Calculated properties

Within PET-MAD-S 1.6 (machine-learned potential), chlorine substituting for phosphorus in Cu2CaP2 (No. 139) (site fraction 1/18) is found to have a ΔE_sub of -0.3 eV.

Hf3Zr2WSi6C12 (P31m) was studied in DFT-PBEsol, where its ΔEf equals 0.0 eV per atom.

Within DFT-PBEsol, the (100) surface plane of GeO2 (No. 62) (thickness t = 9.7 Å) is found to have a surface energy σ of 1.0 J m-2.

The (11-20) surface of Ta4SnC2P (P-6m2) (6.5 Å film) was studied in PET-MAD-S 1.6 (machine-learned potential), where its surface energy σ equals 2.4 J m-2.

Hf3Ge2 (No. 127) was studied in vdW-DF-cx, where its electronic density of states near the Fermi level (within about 0.4 eV) equals 0.669 states/eV per atom.

Within r²SCAN+D4, oxygen substituting for phosphorus (site 3 of 3) in Al7N4P3 (No. 8) (site fraction 1/6) is found to have a ΔE_sub of -3.4 eV.

Within DFT-r2SCAN, neutral tin on the palladium site (next to 1 In, 4 Mn and 3 Sn) in SnInPd4Mn2 (No. 166) (supercell of 32 atoms) is found to have an electronic density of states near the Fermi level (within about 0.4 eV) of 0.378 states/eV per atom, a spin polarization near the Fermi level of -22.03 %, a net magnetic moment of the simulation cell (spin only) of 34.38 μB and a maximum site-projected spin moment of 4.123 μB.

The (0001) surface plane of D019 PtCo3 (No. 194) (thickness t = 4.1 Å) was studied in r²SCAN+SOC, where its net magnetic moment μ equals 1.6 μ_B/atom.

Within DFT-PBEsol, a neutral indium monovacancy in InNb5 (No. 123) (supercell of 24 atoms) is found to have an electronic density of states near the Fermi level (within about 0.4 eV) of 0.923 states/eV per atom.

The (11-20) surface plane of ZnBa (No. 194) (thickness t = 11.5 Å) was studied in AM05, where its work function Φ equals 1.2 eV.

Within DFT-PBEsol, Ta substituting for Zr (site 2 of 3) in HfZrC2 (P3m1) (1 in 9) is found to have an electronic density of states near the Fermi level (within about 0.4 eV) of 0.161 states/eV per atom.

Zinc substituting for aluminum (3-fold site) in π-Al9FeMg3Si5 (site fraction 1/18) was studied in DFT-PBEsol (remark: doubtful), where its ΔE_sub equals 0.3 eV.

Within DFT-HSE06, Mo substituting for W (next to 8 Nb) in TaNb3W4 (Pmmm) (25% Mo) is found to have an electronic density of states near the Fermi level (within about 0.4 eV) of 0.617 states/eV per atom.

Within HISS, oxygen substituting for sulfur (site 1 of 2) in AsS (No. 19) (site fraction 1/16) is found to have a calculated largest energy gap near the Fermi level of 2.716 eV and a calculated HOMO-LUMO gap of 2.716 eV. Experimentally, undoped AsS (realgar, P21/c) has a band gap of 2.5 eV.

Y5Ga3Ge (Cm) was studied in MACE-MPA-0 (machine-learned potential), where its ΔEf equals -0.7 eV per atom.

Within HISS, the (110) surface plane of ZnBa3N2O (No. 123) (thickness t = 5.7 Å) is found to have a calculated Eg of 1.6 eV.

The (010) surface plane of RuW2HfO8 (No. 35) (thickness t = 3.4 Å) was studied in DFT-PBEsol, where its work function Φ equals 6.5 eV.

Ga2Ca5N4 (No. 64) was studied in WC (remark: doubtful: it includes the strain energy of another functional's geometry), where its ΔEf equals -1.1 eV per atom.

Within DFT-HSE06, a neutral selenium monovacancy in Pb4S3Se (No. 2) (relative to the pure elements, supercell of 32 atoms) (remark: doubtful: it includes the strain energy of another functional's geometry) is found to have a formation energy of 2.5 eV.

Bi2Li5Cs (No. 156) was studied in DFT-PBEsol, where its compression modulus equals 16 GPa.

Within DFT (LDA), the (010) surface plane of Pt2KRbO4 (No. 38) (thickness t = 4.7 Å) (remark: doubtful: it includes the strain energy of another functional's geometry) is found to have a surface energy σ of 0.3 J m-2.

A sheet of HfTiSSe3 (Pm) (2 layers) was studied in DFT-r2SCAN, where its electron affinity (EA) equals 5.5 eV.

PdCo5Mn4 (No. 123) was studied in DFT-PBEsol, where its mean atomic volume equals 11 Å³ per atom.

GaCdAsS (No. 160) was studied in GLLB-SC, where its electron effective mass equals 0.07 m_e.